1. amorphous Ga-Zn oxide (Ga:Zn = 5:1), Ga atom (bonded to 4 O; 3.23 Å from the defect) at interstitial H (charge -1; as a hydroxyl; nearest metals Ga at 2.4 Å, Ga at 2.5 Å, Ga at 2.8 Å, Ga at 3.0 Å and Ga at 3.2 Å): r²SCAN (remark: not checked against measurements; a learned potential made the glass; metals trap two of the electrons; includes a lasting rearrangement of the glass; without the cell's charged background, about 0.2 eV higher per unit of positive charge; with the core hole its sign may differ) Ga 1s binding energy shift in the initial-state approximation, relative to the Ga mean in the pristine film -0.15 eV, change in the atom's initial-state Ga 1s binding energy on introducing the defect 0.03 eV
2. Ga-Zn-O in the amorphous phase (Ga:Zn at. ratio 2:1), Ga atom (bonded to 4 O; 2.52 Å from the defect) at an O vacancy holding one H (charge +1; as H on metal; the missing O was bonded to 2 Ga and 1 Zn; nearest metals Ga at 1.9 Å, Zn at 2.0 Å, Ga at 2.5 Å, Ga at 2.5 Å and Zn at 3.5 Å): r²SCAN (remark: not checked against measurements; a learned potential made the glass; includes a lasting rearrangement of the glass; without the cell's charged background, about 0.2 eV higher per unit of positive charge; with the core hole its sign may differ) Ga 1s binding energy shift in the initial-state approximation, relative to the Ga mean in the pristine film 0.52 eV, change in the atom's initial-state Ga 1s binding energy on introducing the defect 0.56 eV
3. amorphous In-Ga-Zn oxide (In:Ga:Zn = 2:3:1), Ga atom (bonded to 4 O; 2.61 Å from the defect) at interstitial H (charge +1; as a hydroxyl; nearest metals Ga at 2.3 Å, Ga at 2.6 Å, In at 2.6 Å, In at 3.0 Å and Ga at 3.0 Å): r²SCAN (remark: not checked against measurements; a learned potential made the glass; without the cell's charged background, about 0.2 eV higher per unit of positive charge; with the core hole its sign may differ) Ga 1s binding energy shift in the initial-state approximation, relative to the Ga mean in the pristine film 0.20 eV, change in the atom's initial-state Ga 1s binding energy on introducing the defect 0.10 eV
4. amorphous In-Ga-Zn oxide (In:Ga:Zn = 1:4:1), Ga atom (bonded to 4 O; 3.37 Å from the defect) at an O vacancy (charge +2; the missing O was bonded to 3 Ga; nearest metals Ga at 2.4 Å, Ga at 2.8 Å, Ga at 2.9 Å, Ga at 3.2 Å and Ga at 3.3 Å): r²SCAN (remark: not checked against measurements; a learned potential made the glass; includes a lasting rearrangement of the glass; without the cell's charged background, about 0.2 eV higher per unit of positive charge; with the core hole its sign may differ) Ga 1s binding energy shift in the initial-state approximation, relative to the Ga mean in the pristine film -0.24 eV, change in the atom's initial-state Ga 1s binding energy on introducing the defect -0.09 eV
5. In-Ga-O in the amorphous phase (In:Ga at. ratio 1:5), Ga atom (bonded to 4 O; to 5 O without the defect; 2.19 Å from the defect) at an O vacancy with one H 2.8 Å away (charge -1; as H on metal; the missing O was bonded to 3 Ga; the metals nearest to the vacant site are Ga at 1.5 Å, Ga at 1.7 Å, Ga at 2.2 Å, Ga at 3.2 Å and Ga at 3.3 Å): r²SCAN (remark: not checked against measurements; a learned potential made the glass; metals trap two of the electrons, and in HSE06 such forms are almost never as stable as charge +1; without the cell's charged background, about 0.2 eV higher per unit of positive charge; with the core hole its sign may differ) Ga 1s binding energy shift in the initial-state approximation, relative to the Ga mean in the pristine film 0.22 eV, change in the atom's initial-state Ga 1s binding energy on introducing the defect 0.59 eV
6. amorphous In-Ga oxide (In:Ga = 1:2), Ga atom (bonded to 5 O; 2.79 Å from the defect) at an O vacancy (charge +2; the missing O was bonded to 1 In and 2 Ga; nearest metals In at 2.4 Å, Ga at 2.5 Å, Ga at 2.6 Å, Ga at 2.8 Å and Ga at 3.2 Å): r²SCAN (remark: not checked against measurements; a learned potential made the glass; includes a lasting rearrangement of the glass; without the cell's charged background, about 0.2 eV higher per unit of positive charge; with the core hole its sign may differ) Ga 1s binding energy shift in the initial-state approximation, relative to the Ga mean in the pristine film -0.10 eV, change in the atom's initial-state Ga 1s binding energy on introducing the defect 0.22 eV
7. a-InGaZnO (In:Ga:Zn = 3:2:1), Ga atom (neighbours O at 1.84, 1.85 and 1.93 Å; H at 1.57 Å; nearest metal In at 2.98 Å; 1.57 Å from the defect) at an O vacancy holding one H (charge +1; as H on metal; the missing O was bonded to 1 In and 2 Ga; nearest metals Ga at 1.7 Å, Ga at 2.1 Å, In at 2.5 Å, Ga at 3.0 Å and Zn at 3.6 Å): r²SCAN (remark: not checked against measurements; a learned potential made the glass; without the cell's charged background, about 0.2 eV higher per unit of positive charge; with the core hole its sign may differ) Ga 1s binding energy shift in the initial-state approximation, relative to the Ga mean in the pristine film -0.10 eV, change in the atom's initial-state Ga 1s binding energy on introducing the defect -0.15 eV